* orthorhombic Al$_4$AgBa$_3$ in Pmmn: DFT-r2SCAN Ba 5d PDOS at E$_F$ (states/eV/Ba atom) 0.27, Ag 4d PDOS at E$_F$ (states/eV/Ag atom) 0.053, Al 3p PDOS at E$_F$ (states/eV/Al atom) 0.39
* CaCu5-type SrCu5 in P6/mmm: DFT-r2SCAN C11 122 GPa, C12 67.1 GPa, C13 74.1 GPa, C33 167 GPa, C44 40.0 GPa
* monoclinic Cs$_2$O$_2$Br in C2/m: r²SCAN+rVV10 nearest-neighbour spacing d(O–O) 1.33 Å, minimum Cs–O interatomic distance 3.05 Å, minimum Cs–Br interatomic distance 3.57 Å
* cubic NiMg$_6$O$_8$ in Fm$\bar{3}$m: r²SCAN+U energy spacing of the two uppermost valence bands 0.00 eV
* monoclinic Sc$_6$BiSe$_2$S$_3$ in C2/m: DFT-r2SCAN Bader volume averaged over Bi sites 35.3 Å^3, Bader volume averaged over Sc sites 11.4 Å^3, Bader volume averaged over Se sites 29.9 Å^3, Bader volume averaged over S sites 25.6 Å^3
* orthorhombic PdSr$_3$P$_4$ in Immm: DFT-r2SCAN ε$_2$ at 3 eV excluding the intraband (Drude) term 6.7, ε$_2$ at 5 eV excluding the intraband (Drude) term 7.1
* tetragonal Cd$_2$TeSe in P$\bar{4}$m2: r²SCAN+rVV10 shifted to the HSE06 gap real part of the refractive index at 589 nm with the electric field perpendicular to c 2.79, RI at 589 nm (along c) 2.84
* SrRhPd2B in P4/mmm: DFT-r2SCAN volume-specific absorption cross-section σ$_{abs}$/V of a small sphere in H₂O (400–700 nm) 18 μm²/μm³, volume-specific absorption cross-section σ$_{abs}$/V of a small sphere in H₂O (700–1350 nm) 3.8 μm²/μm³
* orthorhombic La$_4$NS$_3$ in Cmmm: DFT-r2SCAN mean net atomic charge of La from Bader analysis 1.61 e, mean net atomic charge of N from Bader analysis -1.89 e, mean net atomic charge of S from Bader analysis -1.51 e
* rhombohedral Sn$_2$Se$_3$ in R$\bar{3}$c: r²SCAN+rVV10 average volume per atom 27 A^3/atom
* TlAgTcBr6 in P312: r²SCAN+rVV10 Bader volume averaged over Tl sites 32.0 Å^3, Bader volume averaged over Ag sites 20.3 Å^3, Bader volume averaged over Tc sites 14.0 Å^3, Bader volume averaged over Br sites 35.8 Å^3
* hexagonal Tc$_2$Zr in P6$_3$/mmc: DFT-r2SCAN mean net atomic charge of Zr from Bader analysis 1.55 e, mean net atomic charge of Tc from Bader analysis -0.77 e